First-principles data

## iridium cluster (n = 2) on a monolayer WSe2 support, lowest-energy geometry found, no chemical reaction with the support
GGA-PBEsol results
remark: the same calculation in r2SCAN+rVV10 missed its lab check; rests on an intact structure that is metastable against reacting with the surface; its magnetic state differs between methods
binding energy per atom relative to isolated adatoms (positive = bound): 0.45 eV
dissociation energy for loss of one atom as an isolated adatom: 0.89 eV
energy per atom relative to the bulk metal: 4.48 eV
binding energy per atom relative to free atoms (positive = bound): 3.90 eV

## Rh_3 on clean Si(100)-p(2×2) with buckled dimers, lowest-energy motif found, surface reactions not excluded
GGA-PBEsol results
remark: the same calculation in r2SCAN+rVV10 missed its lab check; an atom lies within the surface; it reacts with the surface, and a lower structure may well be missing
binding energy per atom relative to isolated adatoms (positive = bound): 0.61 eV
energy per atom relative to the bulk metal: -0.44 eV
binding energy per atom relative to free atoms (positive = bound): 7.11 eV

## Zn_6 cluster adsorbed on Ru(0001), lowest-energy geometry found, no chemical reaction with the support
r2SCAN+rVV10 results
remark: this method missed its lab check; a larger cell may hold a lower, longer shape; the program warned about an electronic state
binding energy per atom relative to isolated adatoms (positive = bound): 0.16 eV
dissociation energy for loss of one atom as an isolated adatom: 0.37 eV

## a 6-atom Co cluster on α-cristobalite SiO2(101) with 4.9 Si-CH3 per nm², lowest form found, unreacted with the surface
GGA-PBEsol results
remark: the same calculation in r2SCAN+rVV10 missed its lab check; rests on an intact structure that is metastable against reacting with the surface
binding energy per atom relative to isolated adatoms (positive = bound): 2.92 eV
energy per atom relative to the bulk metal: 2.44 eV
binding energy per atom relative to free atoms (positive = bound): 3.38 eV
binding energy relative to separate adsorbed clusters of 4 and 2 atoms (positive if bound): 4.90 eV
binding energy relative to separate adsorbed clusters of 3 and 3 atoms (positive if bound): 5.25 eV